Sc6Cu5Au (Cmmm)
functional: r2SCAN meta-GGA
density of states at the Fermi level with spin-orbit coupling: 0.64 per eV per atom

SnNi<sub>4</sub>Sr<sub>2</sub>Sb<sub>3</sub> (P-4m2, tetragonal)
functional: r2SCAN meta-GGA
density of states at the Fermi level with spin-orbit coupling: 0.54 per eV per atom

Ti4IrSb2 (I4/mcm)
functional: r2SCAN meta-GGA
density of states at the Fermi level with spin-orbit coupling: 0.51 per eV per atom

Ir<sub>2</sub>BaBP (I4mm, tetragonal)
functional: r2SCAN meta-GGA
density of states at the Fermi level with spin-orbit coupling: 0.24 per eV per atom

Hg<sub>3</sub>Au<sub>2</sub>Ca<sub>2</sub> (Cmmm, orthorhombic)
functional: r2SCAN meta-GGA
density of states at the Fermi level with spin-orbit coupling: 0.38 per eV per atom

Ga<sub>2</sub>Th<sub>2</sub>Te (R-3m, rhombohedral)
functional: r2SCAN+rVV10
density of states at the Fermi level with spin-orbit coupling: 0.44 per eV per atom

IrNi<sub>4</sub>Co<sub>3</sub> (C2/m, monoclinic)
functional: r2SCAN meta-GGA
density of states at the Fermi level with spin-orbit coupling: 0.98 per eV per atom
E<sub>coh</sub> with spin-orbit coupling: 4.79 eV/atom

Cr<sub>2</sub>ScTl<sub>3</sub>Se<sub>6</sub> (C2/m, monoclinic)
functional: r2SCAN meta-GGA
density of states at the Fermi level with spin-orbit coupling: 0.06 per eV per atom